gallium(II) selenide (Pnnm, orthorhombic) / r2SCAN / computed Kane energy at the minimum direct band gap 1.60 eV
Cu<sub>14</sub>ZnSi<sub>4</sub>(100) slab (I-42d, tetragonal) / r2SCAN / workfunction 4.6 eV
Cu<sub>2</sub>MgGeTe<sub>4</sub> (I-42m, tetragonal) / strained cells' stresses (r²SCAN+rVV10) / P-wave modulus (AMSET input) 81 GPa
Be2Si2C3 (I-4m2), (116) surface / r2SCAN / specific surface energy 2.4 J m⁻²
cubic hafnia (Fm-3m, cubic), wavelength: 213, thickness: 1200, diameter: 40, bias: 3, gap: HSE06, bands: semilocal / a photodiode's simulation (drift-diffusion, with HSE06's gap and AMSET on r²SCAN's bands) / photodiode f<sub>3dB</sub> 7.73 GHz / QE at 213 nm 9 % / bandwidth-efficiency product (BEP) 0.70 GHz / saturation photocurrent density 4880.4 A/cm²
CaHfTeO<sub>6</sub> (P312, trigonal), wavelength: 193, thickness: 2000, diameter: 80, bias: 5, gap: HSE06, bands: semilocal / HSE06, with r²SCAN's spin-orbit correction / computed bandgap of the photodiode absorber 4.63 eV
Cu<sub>3</sub>Sn<sub>2</sub>Ge<sub>3</sub>P<sub>6</sub> (I-43m, cubic), temperature: 600, bands: hse06, carriers: electrons, doping: 19 / phonons at Γ and the response to a field (r²SCAN) / DC dielectric constant specified in the AMSET settings 27.6 / effective polar optical phonon energy ħω_po 18 meV
GaGe4As (P3m1) / r2SCAN / net magnetization 0.0 μB per atom